{"compound": "amorphous SiO2 with 4.1 F per nm²", "system": "etch step (*O)2SiF2 + CF2(g) → (*O)SiF2-CF2-*O (CF2 inserting into the Si-O back bond; once the site has reacted with 1 HF), at a site with one Si that starts bonded to F at 1.56, F at 1.57, O at 1.60 and O at 1.60 Å, whose 1.60 Å bond breaks, 1.45 nm² cell", "method": "transition-state theory on HSE06-D3(BJ)//r2SCAN+rVV10 with a CCSD(T) cluster correction", "remark": "r2SCAN+rVV10 missed its lab check on barriers; one patch of a glass that a learned potential made; one site of one small amorphous model; the surface is metastable, as it has a lower form", "log10 of the rate of crossing the barrier in s⁻¹ (from the gas at 1 Torr, per free site, 25 °C)": -12.5, "log10 of the rate of crossing the barrier in s⁻¹ (from the gas at 1 Torr, per free site, 250 °C)": -6.8, "log10 of the rate of crossing the barrier in s⁻¹ (from the gas at 1 Torr, per free site, 600 °C)": -3.6, "log10 of the rate constant of crossing the barrier in s⁻¹ (from the adsorbed state, 25 °C)": -5.4, "log10 of the rate constant of crossing the barrier in s⁻¹ (from the adsorbed state, 250 °C)": 1.4}